Simulation summary

Crystal  Space group  Case  measured  Functional  Result
HfW8  I4/mmm  -  -  r²SCAN  bulk modulus 285 GPa
Au3CuTi4  Pmmn, #59  -  -  r²SCAN  calculated band gap 0.0 eV
Mg2BaLi2Si2  R-3m, #166  (0001) facet  -  r2SCAN+rVV10  work function 1.6 eV
YCaCsTe3  P21/m, #11  (101) facet  -  r2SCAN+rVV10  semilocal ionisation energy 4.49 eV; semilocal electron affinity 2.89 eV
Si2ON2  Ima2, #46  -  Si2ON2 (sinoite, Cmc21): density 2.84 g/cm³ (calculated from X-ray cell)  r²SCAN  density 2.88 g/cm³; energy above competing phases 8 meV/atom; cohesive energy 6.17 eV/atom
AlInTeO6  P312, #149  -  -  r2SCAN+rVV10, averaged at 300 K  mean hole mass 4.82 mₑ
AlCoMo4Ti2  R-3m, #166  -  -  r²SCAN  mean energy of a set of vacancies 2.36 eV
V2Cr2Tl3KCl10F2  P1, #1  gap: HSE06, wavelength: 589, thickness: 500  -  r2SCAN with independent particles and HSE06's gap  absorption coefficient at 589 nm 0.00 per μm; limiting solar efficiency of a film 500 nm thick 1.1 %; electronic permittivity by independent particles 3.35; Abbe number 29.3